Calculated properties

a 2-atom Co cluster on Si(111), with one H on each top Si atom, lowest form found, including any reaction with the surface by GGA-PBEsol (remark: the same calculation in r2SCAN+rVV10 missed its lab check; an atom lies within the surface; the lowest form lies wholly beneath the top layer; it reacts with the surface, and a lower structure may well be missing) => cluster binding energy per atom vs. separated adatoms on the surface (positive = bound) 0.22 eV, E$_{form}$ per atom (vs. bulk metal) 0.97 eV
reactant complex of the gas-phase protolysis Ir(acac)(cod) + (CH3)3CNH2 → Ir((CH3)3CNH)(cod) + Hacac, singlet; Hacac: acetylacetone (enol), acac: acetylacetonate, cod: 1,5-cyclooctadiene by ωB97X-D3(BJ) => ΔS with respect to the free reactants at 298 K and 1 bar -187.3 J/(mol K), q$_{Hirshfeld}$ (first reactant fragment) -0.19 e
B–O bond cleavage in BF$_2$-OSi(OH)$_3$ (a borosilicate glass cluster model) by H$_3$PO$_4$ in aqueous solution, extra explicit waters: 3, etchant: 1 M, mechanism: associative by LC-ωPBE-D3(BJ)/SMD//B3LYP-D4 (remark: this method missed its lab check; the change with temperature is unreliable; rough, as its top isn't a saddle) => log10 of the Eyring rate constant per bond (s⁻¹) at 80 °C and 1 M etchant 0.8
isolated C atom adsorbed on the basal plane of single-layer 1T-SnS$_2$ by HSE06+D3(BJ)//r²SCAN+rVV10 (remark: not checked against measurements; the adatom is metastable, as it's lower once it enters or rearranges the surface; the program warned about an electronic state; may depend on the cell and k-mesh) => adsorption energy referenced to the isolated gas-phase atom (negative if bound) -3.563 eV
one Ga atom on free-standing monolayer 1H-WS2 with O in place of one S of the upper face by r²SCAN+rVV10 (remark: not checked against measurements) => permeation barrier through the sheet from the upper side, relative to the adsorption site where the atom lands 5.77 eV, through-layer migration barrier for an atom landing on the lower face, relative to its landing site 5.38 eV
breaking of the Si-N bond by F⁻(aq) in silicon nitride modeled as the cluster SiF$_3$-NHSi(NH$_2$)$_3$, extra explicit waters: 3, etchant: 1 M, mechanism: associative by PBE0-D3(BJ)/SMD//B3LYP-D4 (remark: this method missed its lab check; ωB97M-V's Si-N barriers are far below those from measured etch rates) => ΔG‡(25 °C, largest rise from reactants or any earlier minimum) 41.0 kJ/mol, log10 of the Eyring rate constant per bond (s⁻¹) at 25 °C and 1 M etchant 5.6
CH$_3$O on acac-precovered Ru(0001) (2.5 acac/nm²), 1.59 nm² cell, acac: acetylacetonate by rev-vdW-DF2 (remark: this method missed its lab check on clean surfaces; the clean surface's cell may differ in width) => ΔE$_{ads}$ relative to the clean surface (positive = weaker adsorption) 0.16 eV
bare Al(111), reaction WCl4* → WCl3* + Cl* (further dissociation; following WCl5 → WCl4* + Cl*; the grafted W is bonded to four Al of the surface), 1.10 nm² cell by RPBE//r²SCAN+rVV10 (remark: not checked against measurements; a lower path may exist; the saddle may be that of another motion) => activation energy barrier (E$_a$) 0.37 eV, reverse activation energy 0.01 eV
(0001) face of wurtzite-structure ZnO after hydroxylation, carrying 5.6 OH bridges per nm², N atom (bonded to 2 C and Si, and to Zn of the surface; one of 2 alike) of intact adsorbed SiMe2(NMe2)2, coverage = 0.92/nm2 by HSE06 ΔSCF on r²SCAN+rVV10 geometries (remark: not checked against measurements; the slab has an unscreened polarization field; a bond of the surface opens) => N 1s core-level shift with respect to N bound to 2 C and Si in gaseous bis(dimethylamino)dimethylsilane -1.35 eV
an O vacancy with added F near the interface of amorphous La2O3 on amorphous SiO2, 6.1 Å into the amorphous La2O3 from interface 1 by TASK (remark: one site in one model; shallow levels aren't counted; includes a wider rearrangement of the stack) => stable charge state at the a-La$_2$O$_3$ VBM 3 e, stable charge state at the CBM of amorphous La$_2$O$_3$ 1 e
non-crystalline In–Ga–Zn oxide with [In]:[Ga]:[Zn] = 2:1:2, Ga atom (bonded to 4 O; 3.96 Å from the defect) at an O vacancy holding one H (charge -1; as H on metal; the missing O was bonded to 2 In and 2 Zn; nearest metals In at 2.0 Å, Zn at 2.0 Å, In at 2.1 Å, Zn at 2.3 Å and Ga at 3.4 Å) by r²SCAN (remark: such values missed their lab check; a learned potential made the glass; it may ionize in a larger cell; metals trap two of the electrons, and in HSE06 such forms are almost never as stable as charge +1) => ⁷¹Ga quadrupolar coupling constant C_Q -18.6 MHz, η$_Q$ 0.80
a-GaZnO (Ga:Zn = 1:5), O atom (bonded to 1 Ga and 3 Zn; 3.77 Å from the defect) at interstitial H (charge -1; as H on metal; nearest metals Zn at 1.5 Å, Zn at 2.0 Å, Zn at 2.7 Å, Zn at 2.8 Å and Zn at 3.0 Å) by LAK on r²SCAN geometries (remark: such values missed their lab check; a learned potential made the glass; usually not the lowest form at this charge; the sign means little, as η is near 1) => ¹⁷O NMR quadrupolar coupling parameter C_Q 3.08 MHz